Simulation summary

amorphous InGaZnO4, 96 O atoms, defect-free, quenched sample 6
functional: HSE06 on r²SCAN geometries
remark: such values missed their lab check; a learned potential made the glass
mean size of the quadrupole coupling C_Q of ¹⁷O (over all): 3.41 MHz
mean size of the quadrupole coupling C_Q of ¹⁷O (over the 34 bonded to 3 metals): 4.84 MHz
mean size of the quadrupole coupling C_Q of ¹⁷O (over the 59 bonded to 4 metals): 2.67 MHz
mean size of the quadrupole coupling C_Q of ¹⁷O (over the 3 bonded to 5 metals): 1.80 MHz